Simulation summary

Compound, System, Method, Remark, Result
single gas-phase pair of neutral Al and Ti atoms, "lowest electronic state found, spin-unrestricted", scalar-relativistic r2SCAN, -, twice the total spin projection (2S_z) at 1.8 Å 5; twice the total spin projection (2S_z) at 2 Å 5; twice the total spin projection (2S_z) at 2.2 Å 5
single gas-phase pair of neutral Y and Mo atoms, "lowest electronic state found, spin-unrestricted", scalar-relativistic r2SCAN, -, twice the total spin projection (2S_z) at 0.3 Å 1; twice the total spin projection (2S_z) at 0.4 Å 1; twice the total spin projection (2S_z) at 0.45 Å 1; twice the total spin projection (2S_z) at 0.5 Å 1; twice the total spin projection (2S_z) at 0.6 Å 1; twice the total spin projection (2S_z) at 0.7 Å 1
single gas-phase pair of neutral Mg and Mo atoms, "lowest electronic state found, spin-unrestricted", scalar-relativistic ωB97M-V, unlike r2SCAN's, twice the total spin projection (2S_z) at 0.45 Å 0.00; twice the total spin projection (2S_z) at 1.6 Å 2; twice the total spin projection (2S_z) at 2 Å 6
an isolated pair of neutral Kr and W atoms, "lowest electronic state found, spin-unrestricted", scalar-relativistic r2SCAN, -, twice the total spin projection (2S_z) at 0.8 Å 2; twice the total spin projection (2S_z) at 0.9 Å 2; twice the total spin projection (2S_z) at 1 Å 2; twice the total spin projection (2S_z) at 1.1 Å 0.00; twice the total spin projection (2S_z) at 1.2 Å 0.00; twice the total spin projection (2S_z) at 1.3 Å 0.00
single gas-phase pair of neutral Xe and Bi atoms, "lowest electronic state found, spin-unrestricted", scalar-relativistic CCSD(T), unlike r2SCAN's, twice the total spin projection (2S_z) at 0.8 Å 5; twice the total spin projection (2S_z) at 0.9 Å 3
single gas-phase pair of neutral Sc and Ta atoms, "lowest electronic state found, spin-unrestricted", scalar-relativistic MP2, "less sure, as one determinant describes the pair poorly; unlike r2SCAN's", twice the total spin projection (2S_z) at 2 Å 0.00
an isolated pair of neutral Ti and Ag atoms, "lowest electronic state found, spin-unrestricted", scalar-relativistic r2SCAN, -, twice the total spin projection (2S_z) at 0.25 Å 1; twice the total spin projection (2S_z) at 0.3 Å 1; twice the total spin projection (2S_z) at 0.35 Å 1; twice the total spin projection (2S_z) at 0.4 Å 1; twice the total spin projection (2S_z) at 0.45 Å 1; twice the total spin projection (2S_z) at 0.5 Å 1
isolated neutral Hf–Hf atom pair, "lowest electronic state found, spin-unrestricted", scalar-relativistic PBE0, unlike r2SCAN's, twice the total spin projection (2S_z) at 0.45 Å 2; twice the total spin projection (2S_z) at 1.4 Å 2; twice the total spin projection (2S_z) at 1.5 Å 2; twice the total spin projection (2S_z) at 1.6 Å 2